Simulation summary

Task: estimate the r²SCAN result for orthorhombic HfV2B4 (Immm, No. 71).
Answer: Vzz at the Hf nucleus -5.82 ×10²¹ V/m², EFG asymmetry (Hf) 0.51, Hf NQCC (absolute value) 475 MHz, highest ν_NQR(Hf) 99.0 MHz, Vzz at the V nucleus -3.42 ×10²¹ V/m² and EFG asymmetry (V) 0.71

Task: estimate the r²SCAN result for tetragonal MgGa2SiAs4 (I-42m, No. 121).
Answer: number of 4p electrons per arsenic atom in filled states 3.9 and occupied As 4p band centre relative to the VBM -2.62 eV

Task: estimate the r2SCAN shifted to the HSE06 gap result for orthorhombic copper silver sulfide (Pnma, No. 62).
Answer: calculated blueshift of the absorption onset from the bandgap 0.14 eV, threshold energy for direct absorption of 10 per micrometer 1.76 eV, direct contribution to the absorption coefficient at 589 nm 11 per μm and theoretical maximum power conversion efficiency of a 0.5 μm thick solar cell from direct absorption 29.3 %

Task: estimate the r2SCAN+U+rVV10 result for Li2Mn2Cl7 (C2/m).
Answer: volume 24.4 Å^3/atom